Q: What does GGA-PBEsol give for the (11-20) surface plane of CaNi2Ga (space group P63/mmc) (10.2 Å slab) (remark: doubtful)?
A: The N(E) within ~0.2 eV of EF is 0.761 states/eV per atom.

Q: What does GGA-PBEsol give for a neutral Os vacancy (site 2 of 2) in GdOs2 (space group P63/mmc) (36-atom cell)?
A: The N(E) within ~0.4 eV of EF is 0.939 states/eV per atom, the electron spin polarization in an energy window around EF is 0.26 %, the net spin magnetic moment per cell is 82.34 Bohr magnetons and the maximum local spin moment is 7.013 Bohr magnetons.